Simulation summary

ZrSc₂BaO₆ (C2/m)
functional: DFT (r2SCAN)
K_0: 91 GPa

Zn3TeO6 (C2/c)
functional: DFT (r2SCAN)
K_0: 152 GPa

ScBrCl (P63mc)
functional: r²SCAN+rVV10
K_0: 29 GPa

In₂PbTe₄ (P4/nbm)
functional: r²SCAN+rVV10
K_0: 30 GPa

β-MnB₄O₇
functional: r²SCAN+U
K_0: 222 GPa

Cu₃O₅B (P2₁/c)
functional: r²SCAN+U
K_0: 79 GPa

In₂Ni₉Y (P4/mbm)
functional: DFT (r2SCAN)
K_0: 157 GPa

NbZrO₄ (I4₁md)
functional: DFT (r2SCAN)
K_0: 223 GPa

CoMo6Te6 (C2/m)
functional: r²SCAN+rVV10
K_0: 39 GPa

ZnCo3Fe7GeO16 (Cm)
functional: r²SCAN+U
K_0: 178 GPa

Ir₂AsP₃ (P2₁)
functional: r²SCAN+rVV10
K_0: 203 GPa

MnTi₁₅C₁₃ (R3m)
functional: DFT (PBEsol)
K_0: 205 GPa

Cu₃PdP₄O₁₄ (P-1)
functional: r²SCAN+rVV10
K_0: 62 GPa

RaZrO3 (Pm-3m)
functional: DFT (r2SCAN)
K_0: 160 GPa

SmMnGaAlGe (P4/nmm)
functional: DFT (r2SCAN)
K_0: 84 GPa

Sb₂B₃N₃TeI (R32)
functional: r²SCAN+rVV10
K_0: 51 GPa

BiGa₂BaAs (P2₁/m)
functional: r²SCAN+rVV10
K_0: 47 GPa

PdMnSb₆ (Pn-3)
functional: r²SCAN+rVV10
K_0: 41 GPa

NaSbN2 (I-42d)
functional: DFT (r2SCAN)
K_0: 71 GPa

ReTi₅O₁₂ (P2/c)
functional: r²SCAN+U
K_0: 193 GPa

ScCuBaS₃ (Cmcm)
functional: DFT (r2SCAN)
K_0: 65 GPa

zinc-blende AlP (F-43m)
functional: DFT (r2SCAN)
K_0: 90 GPa
experiment: bulk modulus 95 GPa

Y2MgAl4TiO12 (Pm)
functional: DFT (r2SCAN)
K_0: 213 GPa

TlRuV₆ (Pm-3)
functional: DFT (r2SCAN)
K_0: 198 GPa